First-principles data

Calculations on the reaction Hf(HN(CH3)2)(N(CH3)2)2(NH2)* → Hf(N(CH3)2)2(NH2)* + HN(CH3)2* on Hf/N-terminated HfN(100) with harmonic transition-state theory on RPBE//rev-vdW-DF2 (remark: the barrier may be far too high, as the top wasn't joined to the reactant; no saddle, as the path falls straight to the products) yield a log10 of the forward rate constant in s⁻¹ (200 °C) of 10.6, a log10 of the forward rate constant in s⁻¹ (300 °C) of 11.3, a log10 of the forward rate constant in s⁻¹ (400 °C) of 11.8 and a log10 of the backward rate constant in s⁻¹ (300 °C, per site at unit coverages) of 11.5.

Calculations on the reaction Ru(cyclo[CCHCHCHCH])* → Ru* + cyclo[CCHCHCHCH]* on Ru(0001) with harmonic transition-state theory on optB88-vdW//rev-vdW-DF2 (remark: the same calculation in rev-vdW-DF2 missed its lab check on barriers; an adsorbate's ring lies on the surface, and has nearly left its metal) yield a log10 of the forward rate constant in s⁻¹ (200 °C) of 5.2, a log10 of the forward rate constant in s⁻¹ (300 °C) of 6.6 and a log10 of the forward rate constant in s⁻¹ (400 °C) of 7.6.

Calculations on CH3C(CH3)NC(CH3)NCH(CH2)CH2* → CH3C(CH2)NC(CH3)NCH(CH2)CH2* + H* on the Al-terminated NiAl(100) surface with harmonic transition-state theory on r²SCAN+rVV10//rev-vdW-DF2 (remark: the same calculation in rev-vdW-DF2 missed its lab check on barriers) yield a log10 of the forward rate constant in s⁻¹ (200 °C) of 0.8, a log10 of the forward rate constant in s⁻¹ (300 °C) of 3.0, a log10 of the forward rate constant in s⁻¹ (400 °C) of 4.6 and a log10 of the backward rate constant in s⁻¹ (300 °C, per site at unit coverages) of -1.2.

With harmonic transition-state theory on optB88-vdW//rev-vdW-DF2, we obtain for Ta(CH3O)4(NH)* isomerization to Ta(CH3OH)(CH3O)3N* on ε-TaN(10-11) (N termination) (remark: the same calculation in rev-vdW-DF2 missed its lab check on barriers) a log10 of the forward rate constant in s⁻¹ (200 °C) of 1.4, a log10 of the forward rate constant in s⁻¹ (300 °C) of 3.6, a log10 of the forward rate constant in s⁻¹ (400 °C) of 5.2 and a log10 of the backward rate constant in s⁻¹ (300 °C) of 7.4.

With harmonic transition-state theory on optB88-vdW//rev-vdW-DF2, we obtain for the reaction Mo(NH3)(PF3)2* → Mo(NH3)(PF3)* + PF3* on Mo/N-terminated β-Mo2N(001) (remark: the same calculation in rev-vdW-DF2 missed its lab check on barriers; the path may rise further; only an estimate, as no saddle converged; further bonds break past the saddle) a log10 of the forward rate constant in s⁻¹ (200 °C) of 8.0, a log10 of the forward rate constant in s⁻¹ (300 °C) of 9.2, a log10 of the forward rate constant in s⁻¹ (400 °C) of 10.0 and a log10 of the backward rate constant in s⁻¹ (300 °C, per site at unit coverages) of 13.1.

With harmonic transition-state theory on optB88-vdW//rev-vdW-DF2, we obtain for the decomposition of surface-bound CHCHCCH to surface-bound CHCCHC and hydrogen adatom on Ir(100) (remark: the same calculation in rev-vdW-DF2 missed its lab check on barriers) a log10 of the forward rate constant in s⁻¹ (200 °C) of 4.7, a log10 of the forward rate constant in s⁻¹ (300 °C) of 6.2, a log10 of the forward rate constant in s⁻¹ (400 °C) of 7.3 and a log10 of the backward rate constant in s⁻¹ (300 °C, per site at unit coverages) of 7.1.

With harmonic transition-state theory on optB88-vdW//rev-vdW-DF2, we obtain for CH3CH2I* → CH3CHI* + H* on Mo(110) precovered with 2.7 CH2CHCH2/nm² (1.12 nm² surface supercell) (remark: the same calculation in rev-vdW-DF2 missed its lab check on clean surfaces' barriers; the barrier may be too high, as the path starts above the reactants' lowest state; may be too fast, as any rise to the separated fragments isn't counted; a reactant or product has no intact minimum; further bonds break past the saddle) a log10 of the forward rate constant in s⁻¹ (200 °C) of 3.9, a log10 of the forward rate constant in s⁻¹ (300 °C) of 5.4 and a log10 of the forward rate constant in s⁻¹ (400 °C) of 6.4.

With harmonic transition-state theory on r²SCAN+rVV10//rev-vdW-DF2, we obtain for the dissociation of adsorbed ScBr3 into adsorbed ScBr2 and Br on CH3CH(CH2)CH3-precovered Al/Sc-terminated Al3Sc(111) (3.4 CH3CH(CH2)CH3/nm²) (1.16 nm² surface supercell) (remark: the same calculation in rev-vdW-DF2 missed its lab check on clean surfaces' barriers; the layer rearranges into a higher form than its reference, and a lower one may exist; the barrier may be too high, as the path starts above the reactants' lowest state; the saddle has no imaginary mode on a rigid slab; may be too fast, as any rise to the separated fragments isn't counted) a log10 of the forward rate constant in s⁻¹ (200 °C) of 6.0, a log10 of the forward rate constant in s⁻¹ (300 °C) of 7.1 and a log10 of the forward rate constant in s⁻¹ (400 °C) of 7.9.

With harmonic transition-state theory on rev-vdW-DF2, we obtain for the reaction IrCl3* + H* → IrCl2* + HCl* on Si-terminated IrSi(011) (axes b < a < c) precovered with 12.7 H per nm² (1.57 nm² surface supercell) (remark: this method missed its lab check on clean surfaces' barriers; it may split as it lands; the layer rearranges into a higher form than its reference, and a lower one may exist; a lower path may have been missed; may be too fast, as any rise to the separated fragments isn't counted) a log10 of the forward rate constant in s⁻¹ (200 °C, per site at unit coverages) of 3.4, a log10 of the forward rate constant in s⁻¹ (300 °C, per site at unit coverages) of 5.3 and a log10 of the forward rate constant in s⁻¹ (400 °C, per site at unit coverages) of 6.6.

With harmonic transition-state theory on optB88-vdW//rev-vdW-DF2, we obtain for the reaction SiH4* → SiH3* + H* on Si-terminated tetragonal MoSi2(112) precovered with 8.1 Cl per nm² (1.24 nm² cell) (remark: the same calculation in rev-vdW-DF2 missed its lab check on clean surfaces' barriers; the surface itself rearranges; the layer has a lower arrangement that the search missed; the layer rearranges into a higher form than its reference, and a lower one may exist; may include a further rebuilding of the surface; a lower path, on which other bonds change too, may exist) a log10 of the forward rate constant in s⁻¹ (200 °C) of -3.8, a log10 of the forward rate constant in s⁻¹ (300 °C) of -1.2 and a log10 of the forward rate constant in s⁻¹ (400 °C) of 0.6.

Calculations on AlH(CH3)Cl* → AlH(CH3)* + Cl* on the Al-terminated Ni2Al3(10-11) surface with harmonic transition-state theory on r²SCAN+rVV10//rev-vdW-DF2 (remark: the same calculation in rev-vdW-DF2 missed its lab check on barriers; an earlier saddle may be higher) yield a log10 of the forward rate constant in s⁻¹ (200 °C) of 11.0, a log10 of the forward rate constant in s⁻¹ (300 °C) of 11.3, a log10 of the forward rate constant in s⁻¹ (400 °C) of 11.5, a log10 of the backward rate constant in s⁻¹ (300 °C, per site at unit coverages) of 9.5 and a log10 of the reaction probability per collision from the gas (300 °C) of 0.0.

With harmonic transition-state theory on optB88-vdW//rev-vdW-DF2, we obtain for the Ti(CH3)Cl3* + H* → TiCl3* + CH4* step on the (0001) surface of Ti5Si3 with mixed Si/Ti termination (remark: the same calculation in rev-vdW-DF2 missed its lab check on barriers; the program warned about an electronic state; a much lower path may exist) a log10 of the forward rate constant in s⁻¹ (200 °C, per site at unit coverages) of -7.3, a log10 of the forward rate constant in s⁻¹ (300 °C, per site at unit coverages) of -3.7, a log10 of the forward rate constant in s⁻¹ (400 °C, per site at unit coverages) of -1.2 and a log10 of the backward rate constant in s⁻¹ (300 °C, per site at unit coverages) of -5.8.

With harmonic transition-state theory on rev-vdW-DF2, we obtain for the reaction HCN* → CH* + N* on Si-terminated NbSi2(10-12) precovered with 3.9 Cl per nm² (1.53 nm² cell) (remark: this method missed its lab check on clean surfaces' barriers; the barrier may be far too high, as the path may not begin at the reactant's lowest pose) a log10 of the forward rate constant in s⁻¹ (200 °C) of 1.3, a log10 of the forward rate constant in s⁻¹ (300 °C) of 3.4, a log10 of the forward rate constant in s⁻¹ (400 °C) of 4.9 and a log10 of the backward rate constant in s⁻¹ (300 °C, per site at unit coverages) of -6.0.

Calculations on cyclo[CCHCHCHCH]* dissociation to cyclo[CCCHCHCH]* + H* over the Sc/Si-terminated (010) surface of ScSi (indexed with c < a < b) with harmonic transition-state theory on r²SCAN+rVV10//rev-vdW-DF2 (remark: the same calculation in rev-vdW-DF2 missed its lab check on barriers) yield a log10 of the forward rate constant in s⁻¹ (200 °C) of 2.1, a log10 of the forward rate constant in s⁻¹ (300 °C) of 4.1, a log10 of the forward rate constant in s⁻¹ (400 °C) of 5.5 and a log10 of the backward rate constant in s⁻¹ (300 °C, per site at unit coverages) of 3.2.

Calculations on the reaction Co(CO)4* → Co(CO)3* + CO* on Si-terminated CoSi2(111) precovered with 3.6 CO per nm² (1.12 nm² surface supercell) with harmonic transition-state theory on rev-vdW-DF2 (remark: this method missed its lab check on clean surfaces' barriers; the barrier may be far too high, as the top wasn't joined to the reactant; no saddle, as the path falls straight to the products; may be too fast, as any rise to the separated fragments isn't counted) yield a log10 of the forward rate constant in s⁻¹ (200 °C) of 8.6, a log10 of the forward rate constant in s⁻¹ (300 °C) of 9.4 and a log10 of the forward rate constant in s⁻¹ (400 °C) of 10.0.

With harmonic transition-state theory on optB88-vdW//rev-vdW-DF2, we obtain for SiCl4* → SiCl3* + Cl* on Si-terminated PtSi(011) (b < a < c) with 5.1 F nm⁻² preadsorbed (1.58 nm² surface supercell) (remark: the same calculation in rev-vdW-DF2 missed its lab check on clean surfaces' barriers; the surface itself rearranges; the layer rearranges into a higher form than its reference, and a lower one may exist; may be too fast, as any rise to the separated fragments isn't counted) a log10 of the forward rate constant in s⁻¹ (200 °C) of -7.7, a log10 of the forward rate constant in s⁻¹ (300 °C) of -4.2, a log10 of the forward rate constant in s⁻¹ (400 °C) of -1.8 and a log10 of the reaction probability per collision from the gas (300 °C, if the layer doesn't block it) of -15.9.

With harmonic transition-state theory on optB88-vdW//rev-vdW-DF2, we obtain for MoCl4* → MoCl3* + Cl* on the Si-terminated Mo5Si3(110) surface (remark: the same calculation in rev-vdW-DF2 missed its lab check on barriers; a bond is so stretched that an adsorbate may be little more than its pieces; the path may not begin at the reactant's pose; it probably has a faster way to split) a log10 of the forward rate constant in s⁻¹ (200 °C) of 12.6, a log10 of the forward rate constant in s⁻¹ (300 °C) of 12.6 and a log10 of the forward rate constant in s⁻¹ (400 °C) of 12.6.

With harmonic transition-state theory on r²SCAN+rVV10//rev-vdW-DF2, we obtain for the reaction Al(dmap)I2* → Al(dmap)I* + I* on Al/Cu-terminated η2-CuAl(001) (axes b < c < a) (dmap: 1-dimethylamino-2-propoxide) (remark: the same calculation in rev-vdW-DF2 missed its lab check on barriers) a log10 of the forward rate constant in s⁻¹ (200 °C) of 8.3, a log10 of the forward rate constant in s⁻¹ (300 °C) of 9.1, a log10 of the forward rate constant in s⁻¹ (400 °C) of 9.6, a log10 of the backward rate constant in s⁻¹ (300 °C, per site at unit coverages) of 7.8 and a log10 of the reaction probability per collision from the gas (300 °C) of 0.0.

With harmonic transition-state theory on optB88-vdW//rev-vdW-DF2, we obtain for the reaction Ru(acac)2(CO)2* → Ru(acac)2(CO)* + CO* on Al-terminated RuAl(100) (acac: acetylacetonate) (remark: the same calculation in rev-vdW-DF2 missed its lab check on barriers; the barrier may be far too high, as the path may not begin at the reactant's lowest pose) a log10 of the forward rate constant in s⁻¹ (200 °C) of -12.7, a log10 of the forward rate constant in s⁻¹ (300 °C) of -8.3 and a log10 of the forward rate constant in s⁻¹ (400 °C) of -5.2.

Calculations on the reaction HI* → H* + I* on Rh(111) precovered with 1.9 (EtCp) per nm² (1.57 nm² surface supercell) with harmonic transition-state theory on RPBE//rev-vdW-DF2 (remark: the saddle is mainly another motion than the bond's breaking; the reactant is unbound in this method, so this means little) yield a log10 of the forward rate constant in s⁻¹ (200 °C) of 11.6, a log10 of the forward rate constant in s⁻¹ (300 °C) of 11.8 and a log10 of the forward rate constant in s⁻¹ (400 °C) of 12.0.

With harmonic transition-state theory on optB88-vdW//rev-vdW-DF2, we obtain for the reaction SiH3CH2CHCH2* → SiH2CH2CHCH2* + H* on Ni/Si-terminated NiSi(010) (axes b < a < c) (remark: the same calculation in rev-vdW-DF2 missed its lab check on barriers) a log10 of the forward rate constant in s⁻¹ (200 °C) of 12.2, a log10 of the forward rate constant in s⁻¹ (300 °C) of 12.4, a log10 of the forward rate constant in s⁻¹ (400 °C) of 12.5, a log10 of the backward rate constant in s⁻¹ (300 °C, per site at unit coverages) of 9.4 and a log10 of the reaction probability per collision from the gas (300 °C) of 0.0.

With harmonic transition-state theory on RPBE//rev-vdW-DF2, we obtain for the reaction Zr(N(CH3)2)3(Cp)* + H* → Zr(N(CH3)2)3* + CpH* on Si-terminated ZrSi2(021) (axes c < a < b) (remark: a much lower path may exist; only an estimate, as no saddle converged) a log10 of the forward rate constant in s⁻¹ (200 °C, per site at unit coverages) of -3.0, a log10 of the forward rate constant in s⁻¹ (300 °C, per site at unit coverages) of 0.1, a log10 of the forward rate constant in s⁻¹ (400 °C, per site at unit coverages) of 2.3 and a log10 of the backward rate constant in s⁻¹ (300 °C, per site at unit coverages) of 2.5.

With harmonic transition-state theory on rev-vdW-DF2, we obtain for the reaction AlH(CH3)2* → Al(CH3)2* + H* on Al-terminated γ-TiAl(110) precovered with 7.3 Br per nm² (1.37 nm² cell) (remark: this method missed its lab check on clean surfaces' barriers; the surface itself rearranges; the layer has a lower arrangement that the search missed; the barrier may be too high, as the path starts above the reactants' lowest state; the saddle has no imaginary mode on a rigid slab; may include a further rebuilding of the surface) a log10 of the forward rate constant in s⁻¹ (200 °C) of 2.8, a log10 of the forward rate constant in s⁻¹ (300 °C) of 4.5 and a log10 of the forward rate constant in s⁻¹ (400 °C) of 5.6.

With harmonic transition-state theory on RPBE//rev-vdW-DF2, we obtain for the reaction Ti(N(CH3)2)3(Cp)* + H* → Ti(N(CH3)2)2(Cp)* + HN(CH3)2* on Si/Ti-terminated C54-TiSi2(131) (axes a < b < c) (remark: an adsorbate's ring lies on the surface, and has nearly left its metal; only an estimate, as no saddle converged) a log10 of the forward rate constant in s⁻¹ (200 °C, per site at unit coverages) of 0.2, a log10 of the forward rate constant in s⁻¹ (300 °C, per site at unit coverages) of 2.4 and a log10 of the forward rate constant in s⁻¹ (400 °C, per site at unit coverages) of 3.9.